With DFT-r2SCAN, we obtain for Ni₂Pt (C2/m) a theoretical density of 13.88 g/cm^3, a cohesive energy (E_coh) of 5.02 eV/atom and a DOS(EF) of 1.029 per eV per atom.
With DFT-r2SCAN, we obtain for CaAuAs (P6₃/mmc) a K0 of 69 GPa.
With r²SCAN+U, we obtain for a neutral O vacancy in K₂MnAs₂O₇ (P-42₁m) a ΔM_tot per vacancy of 0.00 Bohr magnetons.
Calculations on L-LiTa₃O₈ with DD-r²SCANH with spin-orbit coupling yield an Eg^dir − Eg (DD-r2SCANH) of 0.07 eV.
With DFT-r2SCAN, we obtain for Hf2TaAlC2 (P63/mmc) a theoretical density of 11.22 g/cm^3, a decomposition energy (negative if stable) of 36 meV/atom, a cohesive energy (E_coh) of 7.39 eV/atom and a DOS(EF) of 0.33 per eV per atom.
With r²SCAN+rVV10, we obtain for NaCa3C16Cl3 (P3m1) a K0 of 87 GPa.
Calculations on the (0001) surface of Hf2AlN MAX phase (P63/mmc) with the study of adsorption in HSE06+D4 (starting from r²SCAN's structures) yield a HSE06-D4 Ead of N of -3.13 eV.
Calculations on ordered Cd₀.₅Zn₀.₅O(100) (P4₁2₁2) with DFT-r2SCAN yield a valence band maximum below the vacuum level of 5.42 eV.
Calculations on Cs₂Mg₁₉Te₂₀ (P-4m2) with DFT-HSE06 yield a computed min. direct gap of 2.44 eV.
Calculations on Sb (Pm-3m) with r²SCAN+D4 yield a theoretical density of 6.97 g/cm^3 and a DOS(EF) of 0.461 per eV per atom. In experiments on Sb (R-3m), the density is 6691 kg/m³ (293 K).
With r²SCAN+rVV10, we obtain for V2TeO7 (Pca21) a STH level depth of 2.15 eV and an EST (hole) of 0.87 eV.
With DFT-r2SCAN, we obtain for GeB₂O₄ (Pna2₁) a V/N of 9.5 A^3/atom.